DFT results

Formula, Symmetry, Case, Method, Result
Si₃CGe₂, "I4̄m2, no. 119", "-3.6% strain along [110], no Poisson relaxation", optPBE-vdW, "density of states within about 0.2 eV of the Fermi level 0.066 states/eV per atom; energy relative to the unstrained cell 12.01 meV/atom; uniaxial stress, positive in tension -6.029 GPa"
K₂Li₂ZrSe₄, "C2/m, no. 12", -, DFT-PBEsol, volume 24 Å³ per atom
CaBePH, "P3m1, no. 156", -, PET-OMAD-S (machine-learned potential), bulk modulus 70 GPa
Al₃As₂Sb, "P3m1, no. 156", (0001)-plane biaxial strain: -1%, DFT-PBEsol, volume 25 Å³ per atom
YTiRuAg, "P4mm, no. 99", -, PET-MAD-S 1.6 (machine-learned potential), formation energy -0.4 eV per atom
Y₃Fe₂Cd, "P4/mmm, no. 123", -, TASK, density of states within about 0.2 eV of the Fermi level 1.220 states/eV per atom; spin polarisation near the Fermi level -54.77 %; largest spin moment on one atom 2.729 μB
GaIn₂SbTe₆, "Pm, no. 6", -, DFT-r2SCAN, density of states within about 0.2 eV of the Fermi level 0.208 states/eV per atom
ordered ZnSe₀.₂Te₀.₈, "I4̄, no. 82", -, DFT-PBEsol, computed band gap 1.2 eV
PbCd₅Se₆, "R3, no. 146", -, DFT (LDA), formation energy -0.5 eV per atom
Heusler YPd₂Sn, -, -, LAK, density of states within about 0.2 eV of the Fermi level 0.486 states/eV per atom; mean Fermi velocity 5.340 10⁵ m/s
Ba₂AuP, "R3̄m, no. 166", -, DFT-PBEsol, elastic constant C33 34.68 GPa; elastic constant C44 22.32 GPa; Poisson's ratio (Hill average) 0.287; longitudinal speed of sound in a polycrystal 2.886 km/s; transverse speed of sound in a polycrystal 1.579 km/s; elastic Debye temperature 160.3 K
ordered ZrPtSTe₁.₅Se₁.₅, "Cm, no. 8", -, HSE06+D3(BJ), computed band gap 0.0 eV
ordered Y₂Sc₀.₅Al₀.₅N₃, "C2/m, no. 12", -, DFT-r2SCAN, hole mass (harmonic mean over directions) 0.425 m_e; highest zone-centre vibration of the computed cell 620.4 cm⁻¹
Ba₂MgS₂Br₂, "I4/mmm, no. 139", -, r²SCAN+D3(BJ), hole mass (harmonic mean over directions) 0.809 m_e
Ti₄AlSb, "P1̄, no. 2", -, DFT-PBEsol, computed band gap 0.0 eV
CaAlGa2, Cmcm, -, DFT-r2SCAN, formation energy -0.4 eV per atom